Compound & System & Theory & Remark & Quadrupole coupling C_Q of ²H [MHz] & Field-gradient asymmetry η \\
\hline
amorphous oxide of In and Ga in the atomic ratio 1:5 & H atom (of a hydroxyl; nearest O at 0.987 and 1.68 Å; its O has Ga at 1.84 Å (which has 4 O), In at 2.10 Å (6 O)) at interstitial H (charge -1; as a hydroxyl; nearest metals Ga at 2.2 Å, In at 2.6 Å, Ga at 2.8 Å, Ga at 2.8 Å and Ga at 3.1 Å) & HSE06 on r2SCAN geometries & such values missed their lab check, which had only other elements; a learned potential made the glass; metals trap two of the electrons, and in HSE06 such forms are almost never as stable as charge +1; includes a lasting rearrangement of the glass & 0.221 & 0.09 \\